## C2/m In2Ge2O7(110) on P3121 Se(10-10), fit 2
r²SCAN+rVV10 results
work of separation: 0.337 J m⁻²
minimum distance across the interface d_min: 2.65 Å
interfacial dipole energy: 0.835 eV

## cubic LaAlO₃(110) on CdZnTe₂(100) [zincblende (110)], fit 3
r²SCAN+rVV10 with HSE06 band edges results
band offset VBM(LaAlO₃) − VBM(CdZnTe₂): -2.41 eV
band offset CBM(LaAlO₃) − CBM(CdZnTe₂): 0.928 eV

## tetragonal GeO₂(100) on RbI(110)
r²SCAN+rVV10 with HSE06 band edges results
band offset VBM(GeO₂) − VBM(RbI): -1.95 eV
band offset CBM(GeO₂) − CBM(RbI): -2.81 eV

## Ti₃AlC(100) on Os(101̄0)
r²SCAN+rVV10 results
work of separation: 5.47 J m⁻²
minimum distance across the interface d_min: 2.00 Å
Φ(Ti₃AlC) − Φ(Os): -0.810 eV

## trigonal Si₃N₄(101̄0) on ZnGeN₂(010)
r²SCAN+rVV10 results
work of separation: 2.48 J m⁻²
minimum distance across the interface d_min: 1.77 Å
interfacial dipole energy: 1.82 eV

## I4/mmm Ba4As2O(101) on Fdd2 Ba3P4(010)
r²SCAN+rVV10 with HSE06 band edges results
band offset VBM(Ba₄As₂O) − VBM(Ba₃P₄): 0.726 eV
band offset CBM(Ba₄As₂O) − CBM(Ba₃P₄): 0.788 eV

## SrTe(100) on SnO₂(110), fit 2
r²SCAN+rVV10 results
work of separation: 0.857 J m⁻²
minimum distance across the interface d_min: 2.44 Å
interfacial dipole energy: -1.50 eV

## Sn(110) on MoSi₂(101), fit 2
r²SCAN+rVV10 results
work of separation: 1.97 J m⁻²
minimum distance across the interface d_min: 2.66 Å
Φ(Sn) − Φ(MoSi₂): -0.558 eV

## Ba2YTaO6 in I4/m
DFT (r2SCAN) results
volume per atom: 15.1 A^3/atom

## Si0.6875Ge0.1875Sn0.125/Si0.875Ge0.125 on Si(001)
HSE06+SOC results
band offset CBM(Si₀.₈₇₅Ge₀.₁₂₅) − CBM(Si₀.₆₈₇₅Ge₀.₁₈₇₅Sn₀.₁₂₅): 0.00144 eV
band offset VBM(Si₀.₆₈₇₅Ge₀.₁₈₇₅Sn₀.₁₂₅) − VBM(Si₀.₈₇₅Ge₀.₁₂₅): 0.511 eV
theoretical Eg(Si₀.₆₈₇₅Ge₀.₁₈₇₅Sn₀.₁₂₅): 0.510 eV
theoretical Eg(Si₀.₈₇₅Ge₀.₁₂₅): 1.02 eV

## Im-3m Ta(110) on Pnma GeS(100), fit 2
r²SCAN+rVV10 results
remark: this method failed a lab check: work of separation
work of separation: 3.01 J m⁻²

## Th₃N₄(0001) on AgLaOS(001)
r²SCAN+rVV10 with HSE06 band edges results
band offset VBM(Th₃N₄) − VBM(AgLaOS): 0.684 eV
band offset CBM(Th₃N₄) − CBM(AgLaOS): 0.526 eV

## amorphous Sc0.8Mg0.2O1.4 on 4H-SiC
dielectric-dependent PBE0 results
remark: a learned potential made the glass
theoretical forbidden gap width of the dielectric: 5.96 eV

## Fm-3m Rh(100) on Fm-3m Cu(100), fit 2
r²SCAN+rVV10 results
work of separation: 4.00 J m⁻²
minimum distance across the interface d_min: 2.39 Å
Φ(Rh) − Φ(Cu): 0.617 eV

## 1L-SrFI/1L-In2Se3-tet
HSE06 with r²SCAN's spin-orbit shift results
theoretical Eg(In₂Se₃-tet): 1.50 eV
theoretical Eg(SrFI): 5.42 eV

## Al(100) on MgPd(100)
r²SCAN+rVV10 results
work of separation: 3.48 J m⁻²
minimum distance across the interface d_min: 2.36 Å
Φ(Al) − Φ(MgPd): -0.221 eV

## R-3m RbYS2(0001) on P4/nmm PbClF(001)
r²SCAN+rVV10 with HSE06 band edges results
band offset VBM(RbYS₂) − VBM(PbClF): 4.11 eV
band offset CBM(RbYS₂) − CBM(PbClF): 3.04 eV

## Fd-3m LuRh2(111) on P21/c La2SiO5(010)
r²SCAN+rVV10 results
minimum distance across the interface d_min: 2.11 Å
interfacial dipole energy: 0.253 eV

## Nb₅Te₄(110) on Pd(111)
r²SCAN+rVV10 results
work of separation: 2.40 J m⁻²
minimum distance across the interface d_min: 2.56 Å
Φ(Nb₅Te₄) − Φ(Pd): -1.08 eV

## Fm-3m ZrN(100) on C2/m Lu2Si2O7(110)
r²SCAN+rVV10 results
minimum distance across the interface d_min: 2.21 Å
interfacial dipole energy: -0.738 eV

## A15 W(111) on top of SrIn₂P₂(0001)
r²SCAN+rVV10 with HSE06 band edges results
remark: this method failed a lab check: a barrier's change between two metals on one substrate
n-type SBH: 0.447 eV
p-type SBH: 0.556 eV

## Ba₄Sb₂O(101) on ZnPtF₆(011̄2)
r²SCAN+rVV10 results
work of separation: 1.89 J m⁻²
minimum distance across the interface d_min: 2.21 Å
interfacial dipole energy: -4.33 eV

## Ti₅Si₃(0001) on α-W(111)
r²SCAN+rVV10 results
work of separation: 5.55 J m⁻²
minimum distance across the interface d_min: 2.49 Å
Φ(Ti₅Si₃) − Φ(W): -1.21 eV

## NbAs(101) on CuNbO₃(110)
r²SCAN+rVV10 results
minimum distance across the interface d_min: 2.02 Å
interfacial dipole energy: -0.311 eV